Computed values

| Crystal | System | Functional | Remark | Result |
|---|---|---|---|---|
| β-Si3N4(0001) with respective NH2 and NH surface densities of 6.0 and 6.0 nm⁻² | reaction Al-N-H* + Ti(NMe2)4 → Al-N-Ti(NMe2)3* + HNMe2 (next cycle's ligand exchange; following N-H* + AlMe3 → N-AlMe2* + CH4 and then N-AlMe2* + NH3 → N-AlMe(NH2)* + CH4 and then N-AlMe(NH2)* + NH3 → N-Al(NH2)2* + CH4; the grafted Al is bonded to one N and two NH2 of the surface), 1.50 nm² cell | HSE06-D3(BJ)//r²SCAN+rVV10 | - | theoretical thin-slab band gap with surface states for the starting surface 4.15 eV; ε_HOMO of the starting slab relative to the vacuum level -5.02 eV; vacuum-referenced LUMO level of the slab prior to the reaction -0.87 eV; theoretical energy gap of the thin slab including surface states at the reaction's saddle point 3.39 eV; theoretical HOMO–LUMO gap of the thin slab after reaction (including surface states, any gaseous by-product removed) 3.82 eV; E_HOMO − E_vac of the slab after the reaction step with any gaseous product removed -4.96 eV |
| α-cristobalite SiO2(101) surface with 4.9 single silanols/nm² | etch step (*CH2)Si(CH3)3 + HF(g) → *CH3 + SiF(CH3)3(g) (HF breaking the last Si-C back bond), 1.63 nm² cell | HSE06-D3(BJ)//r²SCAN+rVV10 | - | theoretical electronic band gap of the thin slab prior to the step, with surface states included 6.50 eV; position of the slab's highest filled level prior to reaction, with the vacuum level set to zero -7.78 eV; E_LUMO − E_vac of the slab before reaction -1.28 eV; theoretical E_gap (thin slab, incl. surface states, TS) 6.83 eV; theoretical HOMO–LUMO gap of the thin slab after the step (including surface states, any gaseous product removed) 7.46 eV; E_HOMO − E_vac of the slab (after the step, any gaseous product desorbed) -8.80 eV |
| AlN(10-10), with one F on each top Al and one H on each top N | etch step *Al + *NH + HF(g) + NH3(g) → *Al-F + *NH-H + NH3(g) (HF splitting its H-F bond over Al and NH, with NH3 as the proton's relay), 0.93 nm² cell | HSE06-D3(BJ)//r²SCAN+rVV10 | - | theoretical electronic band gap of the thin slab prior to the step, with surface states included 6.05 eV; position of the slab's highest filled level prior to reaction, with the vacuum level set to zero -9.18 eV; E_LUMO − E_vac of the slab before reaction -3.14 eV |
| hydrogen-terminated Si(111) surface with one H atom bonded to each topmost Si | reaction Si-H* + Ta(NMe2)5 → Si-Ta(NMe2)4* + HNMe2 (ligand exchange on a hydrogen-ended surface), 1.15 nm² cell | HSE06-D3(BJ)//r²SCAN+rVV10 | its k-points omit Γ, so the gap may be too wide | theoretical thin-slab band gap with surface states for the starting surface 1.85 eV; ε_HOMO of the starting slab relative to the vacuum level -5.28 eV; vacuum-referenced LUMO level of the slab prior to the reaction -3.43 eV; theoretical HOMO–LUMO gap of the thin slab after reaction (including surface states, any gaseous by-product removed) 1.83 eV; E_HOMO − E_vac of the slab after the reaction step with any gaseous product removed -3.66 eV; post-reaction slab LUMO (vs. vacuum, any volatile product removed) -1.83 eV |